Si(111), with one H on each top Si atom, etch step (*Si)3SiH + H2O(g) → (*Si)3Si(OH) + H2(g) (H2O replacing H), 1.15 nm² cell by r2SCAN+rVV10 -> ΔE_ZPE for the barrier measured from the adsorbed state -0.08 eV, ZPE correction to E_TS (referenced to separated reactants) -0.05 eV, zero-point energy change upon adsorption prior to reaction 0.03 eV, zero-point energy correction to the reaction energy, from separated reactants to separated products -0.14 eV
α-cristobalite SiO₂(101) surface with a single-silanol density of 4.9 nm⁻², reaction O-H* + SiMe3(NHSiMe3) → O-SiMe3* + SiMe3(NH2) (first ligand exchange), 1.63 nm² simulation cell by r2SCAN+rVV10 -> ZPE(TS) − ZPE(adsorbed state) 0.05 eV, zero-point vibrational energy (ZPVE) correction to the TS energy, relative to the separated reactants 0.09 eV, ZPE shift of the initial-state adsorption energy (before reaction) 0.04 eV, zero-point energy correction to the reaction energy from the separated reactants to the separated products 0.03 eV
Si0.5Ge0.5(100)-(2×1), with one Cl on each dimer atom, etch step (*Ge)(*Si)SiCl2 + HCl(g) → (*Ge)SiCl3 + *SiH (HCl breaking the Si-Si back bond; once the site has reacted with 1 Cl2), 1.22 nm² cell by r2SCAN+rVV10 (remark: includes the strain of a crowded layer; one random arrangement of the alloy) -> ΔE_ZPE for the barrier measured from the adsorbed state -0.05 eV, ZPE correction to E_TS (referenced to separated reactants) -0.02 eV, zero-point energy change upon adsorption prior to reaction 0.03 eV, zero-point energy correction to the reaction energy, from separated reactants to product 0.08 eV
β-Si₃N₄(0001) bearing 6.0 NH₂ groups and 6.0 NH groups per nm², reaction N-WF5* + NH3 → N-WF4(NH2)* + HF (co-reactant's ligand exchange; following N-H* + WF6 → N-WF5* + HF; the grafted W is bonded to one N of the surface; one surface proton has also moved), 1.50 nm² simulation cell by r2SCAN+rVV10 -> ZPE(TS) − ZPE(adsorbed state) 0.04 eV, zero-point vibrational energy (ZPVE) correction to the TS energy, relative to the separated reactants 0.12 eV, ZPE shift of the initial-state adsorption energy (before reaction) 0.08 eV, zero-point energy correction to the reaction energy from the separated reactants to the separated products -0.01 eV
Ge(111) surface with each topmost Ge atom bonded to one Br atom, etch step (*Ge)3GeBr + HBr(g) → (*Ge)2GeBr2 + *GeH (HBr breaking the Ge-Ge back bond), lateral cell size: 1.25 nm² by r2SCAN+rVV10 -> zero-point vibrational energy (ZPVE) correction to the barrier height from the adsorbed state -0.06 eV, zero-point vibrational energy (ZPVE) contribution to the transition state energy relative to isolated reactants -0.04 eV, zero-point energy term in the adsorption energy of the pre-reaction complex 0.02 eV, ZPE correction to the reaction energy (separated reactants → product) 0.06 eV